| formula | system | method | remark | quadrupole coupling C_Q of ¹⁷O [MHz] |
|---|---|---|---|---|
| a-GaZnO (Ga:Zn = 5:1) | O atom (bonded to 3 Ga; 3.92 Å from the defect) at interstitial H (charge -1; as a hydroxyl; nearest metals Ga at 2.4 Å, Ga at 2.6 Å, Zn at 2.6 Å, Ga at 2.7 Å and Zn at 2.9 Å) | LAK on r²SCAN geometries | such values missed their lab check; a learned potential made the glass; metals trap two of the electrons; includes a lasting rearrangement of the glass; the sign means little, as η is near 1 | -4.86 |